When tetragonal BiCaSe2F (No. 129) is calculated with AM05, the hole mass (harmonic mean over directions) is 0.193 m_e.
When tetragonal Sn4PtNiFe2Ta4 (No. 82) is calculated with GGA-PBEsol, the hole mass (harmonic mean over directions) is 1.139 m_e, the shear modulus (Hill average) is 82.55 GPa, the Young's modulus (Hill average) is 214.6 GPa, the elastic constant C11 is 297.8 GPa and the elastic constant C12 is 119.0 GPa.
We ran r2SCAN+D4 on triclinic C4H8N2O2Se (No. 2) (remark: doubtful) and found that its hole mass (harmonic mean over directions) is 3.796 m_e.
We ran GGA-PBEsol on rhombohedral PbCd3S2Te2 (No. 160) and found that its hole mass (harmonic mean over directions) is 0.270 m_e.
When Pb5SSe4 (C2/m) is calculated with r²SCAN (remark: doubtful), the hole mass (harmonic mean over directions) is 0.139 m_e.
When monoclinic PbK2Cl4 (No. 12) is calculated with r²SCAN, the hole mass (harmonic mean over directions) is 1.275 m_e, the shear modulus (Hill average) is 8.64 GPa, the Young's modulus (Hill average) is 22.17 GPa, the Poisson's ratio (Hill average) is 0.283 and the longitudinal speed of sound in a polycrystal is 2.970 km/s.
We ran r²SCAN on tetragonal Y2HoO4I (No. 123) and found that its hole mass (harmonic mean over directions) is 1.141 m_e and its largest spin moment on one atom is 3.891 μB.
We ran GAM on C26H34N4 (P-1) (remark: doubtful) and found that its hole mass (harmonic mean over directions) is 3.085 m_e.
We ran GLLB-SC on MgSbTe2Br (C2/m) (remark: doubtful) and found that its hole mass (harmonic mean over directions) is 0.562 m_e.
When triclinic PdS2F2 (No. 2) is calculated with r2SCAN+rVV10, the hole mass (harmonic mean over directions) is 1.150 m_e.
When α-WO3 (No. 129) (+4.5% shear strain between [100] and [001]) is calculated with GGA-PBEsol (remark: doubtful), the hole mass (harmonic mean over directions) is 1.649 m_e.
We ran MS-PBEl on monoclinic VMgO2 (No. 12) (remark: doubtful) and found that its hole mass (harmonic mean over directions) is 2.933 m_e.